Simulation summary

At the rev-vdW-DF2 with HSE06 band edges level, a substitutional Br impurity at the O site in tetragonal barium metatitanate (Wyckoff site 1b, CN = 2 (Ti), d_avg = 2.05 Å, elemental reservoirs) (remark: the perfect host is probably unstable at 0 K; not checked against measurements) shows a defect formation energy at mid-gap of 3.96 eV and a thermodynamically stable charge state at EF = E_VBM + Eg/2 of 1 e.
At the HSE06 hybrid DFT level, Se on F's site in rhombohedral YOF (R-3m) (with the pure elements as reservoirs) (remark: not checked against measurements) shows a defect formation energy at mid-gap of 7.68 eV, a thermodynamically stable charge state at EF = E_VBM + Eg/2 of -1 e, a defect formation energy ΔHD,q (q = +1, EF = EV) of 5.75 eV and a defect formation energy ΔHD,q (q = -1, EF = EV) of 11.00 eV.
According to HSE06 hybrid DFT, Li on Cd's site in Mg3CdTe4 (P-43m) (an ordered alloy, with the pure elements as reservoirs) (remark: a lower state may be missing; not checked against measurements) has a defect formation energy at mid-gap of -0.42 eV, a thermodynamically stable charge state at EF = E_VBM + Eg/2 of -1 e, a defect formation energy ΔHD,q (q = +1, EF = EV) of 0.42 eV and a defect formation energy ΔHD,q (q = -1, EF = EV) of 0.96 eV.